r2SCAN+rVV10 run on a-Si3N4 slab terminated by NH2 (4.3 nm⁻²) and NH (4.3 nm⁻²), tricarbonyl(trimethylenemethane)ruthenium adsorbed on a full inhibitor layer of 1,2,4-triazole (bound by triazole + NH2* → C2H2N3* + NH3; 3.4 per nm²), less one molecule per cell,, lateral cell area: 1.16 nm² (remark: one patch of a glass that a learned potential made; the slab has a lower form) finished: d(H_mol···N_inh), shortest = 2.50 angstrom, Ru height of the precursor above the pristine layer's top heavy atom = 0.9 angstrom, Bader charge of the adsorbate = -0.01 e
r2SCAN+rVV10 run on TiN(100) (clean surface), bis(ethylcyclopentadienyl)ruthenium adsorbed on a full inhibitor layer of 1,2,4-triazole (bound by triazole → C2H2N3* + ½ H2; 5.6 per nm²), lateral cell area: 1.78 nm² finished: d(H_mol···N_inh), shortest = 2.35 angstrom, Ru height of the precursor above the pristine layer's top heavy atom = 3.9 angstrom, Bader charge of the adsorbate = 0.30 e